Computed values

| Crystal | Space group | System | Theory | Result |
|---|---|---|---|---|
| In2Ga2AsSb3 | Cm | external pressure of 3 GPa | r2SCAN meta-GGA | a 14.38 angstrom; lattice parameter b 4.330 angstrom; c 7.501 angstrom; density 5.842 g/cm³; average nearest-neighbor distance ⟨dNN⟩ 2.566 angstrom; average nearest-neighbor distance at the 4-coordinate As site 2.560 angstrom |
| Mg2HfTiO6 | R3 | - | HSE06 hybrid DFT | max. Γ phonon freq. (computed cell) 700.1 cm⁻¹; E_mix (ref. MgTiO3 and MgHfO3, both R-3) 5.168 meV per atom |
| NbPt3 | Pm-3m | biaxially strained by +0.5% in the (001) plane | HSE06 hybrid DFT | theoretical bandgap energy 0.0 eV |
| CaPdAg4 | F-43m | -0.5% biaxial strain in the (111) plane | HSE06 hybrid DFT | volume per atom 20 Å^3/atom |